Calculated properties

AgSe2O5 in P-1, Cd substituting for Ag, 1 in 4 by HISS -> calculated HOMO-LUMO energy gap ΔE_HL 1.853 eV, net spin magnetization integrated over the cell 1 μ_B, largest local magnetic moment (spin contribution) 0.554 μ_B